Simulation summary

Formula  Space group  Theory  Lowest optical phonon at Γ (negative if imaginary) by r2SCAN+U [cm⁻¹]  Highest phonon at Γ without the LO shift by r2SCAN+U [cm⁻¹]  Lowest phonon among the waves that double the cell (negative if imaginary) by r2SCAN+U [cm⁻¹]  Most imaginary phonon (negative, or 0 if there is none) by r2SCAN+U [cm⁻¹]  Top of the phonon spectrum by r2SCAN+U [cm⁻¹]  Mean phonon frequency by r2SCAN+U [cm⁻¹]
AlWO2Cl4  C2/m  harmonic phonons (r²SCAN+U+rVV10, with PBEsol+U's Born charges)  108  953  32  0  1033  293
AlVO3  R3c  harmonic phonons (r²SCAN+U, with PBEsol+U's Born charges)  241  714  165  0  751  433
pyrochlore Gd2Mn2O7  -  harmonic phonons (r²SCAN+U, with PBEsol+U's Born charges)  49  673  51  0  702  364
HfTiF6  Fm-3m  harmonic phonons (r²SCAN+U, with PBEsol+U's Born charges)  11  638  13  0  643  258